| Crystal | Symmetry | Method | Incompressibility [GPa] | observed |
|---|---|---|---|---|
| B4 Dy4 F2 O11 | C2/c | r²SCAN | 161 | - |
| CuGa4AlTe8 | P-42m | r²SCAN+rVV10 | 39 | - |
| intermetallic Gd2Cu2In | P4/mbm | r²SCAN | 75 | - |
| intermetallic PtAu2Sn8 | C2/m | r²SCAN | 63 | - |
| Ag3NbTe2Se2 | Cmm2 | r²SCAN+rVV10 | 25 | - |
| Al1 Br1 Cl4 Sb2 Te2 | C2/c | r²SCAN+rVV10 | 23 | - |
| ordered MgGa0.5Al0.5 | P4/mmm | r²SCAN | 57 | - |
| intermetallic Zr2RhCu | P2_1/m | r²SCAN | 143 | - |
| Cs3 F10 Re2 S1 | I4/mmm | r²SCAN | 18 | - |
| Y2MgAu3Al4 | P-4m2 | r²SCAN | 98 | - |
| Na2CoSi4O10 | P-1 | r²SCAN+U | 55 | - |
| BaZnSnS4 (barium zinc tin sulfide) | Fdd2 | r²SCAN+rVV10 | 38 | - |
| O7 P2 Te1 | P-1 | r²SCAN | 30 | - |
| intermetallic Ti4Fe5Ga | P4/mmm | r²SCAN | 176 | - |
| Al3 Hf2 Ni1 Rh2 Zr1 | Amm2 | r²SCAN | 162 | - |
| YZn3N3 | P63/mmc | r²SCAN | 156 | - |
| GdPtGe (gadolinium platinum germanide) | Pnma | r²SCAN | 125 | - |
| MnPdTiSe4 | Cm | r²SCAN | 61 | - |
| Rb2ZnO2 (rubidium zinc oxide) | P2_1/c | r²SCAN | 32 | - |
| MgIrTaO6 (magnesium iridium tantalum oxide) | P4_2nm | r²SCAN | 201 | - |
| SmMoO4F | P21/c | r²SCAN | 85 | - |
| Rh2CuSi (rhodium copper silicide) | Fm-3m | r²SCAN | 248 | - |
| NiSc7Cl12 | R-3 | r²SCAN | 31 | - |
| intermetallic LaPdIn4Ga2 | P4/mmm | r²SCAN | 74 | - |
| zinc telluride | P6_3mc | r²SCAN+rVV10 | 52 | ZnTe (F-43m): bulk modulus 50.9 GPa |
| Cu1 Mg3 Pt1 Y3 Zn1 | P-6 | r²SCAN | 66 | - |
| AuIn5Te8 | P-42m | r²SCAN+rVV10 | 30 | - |
| ordered ScMg0.5Zn2.5 | Amm2 | r²SCAN | 78 | - |
| EuNi12B6 (europium nickel boride) | R-3m | r²SCAN | 194 | - |
| CoSc7Br12 (cobalt scandium bromide) | R-3 | r²SCAN+rVV10 | 29 | - |
| LiSr2CoN2 (lithium strontium cobalt nitride) | P4_2/mnm | r²SCAN | 70 | - |
| Y4Ru2Cu | R-3m | r²SCAN | 85 | - |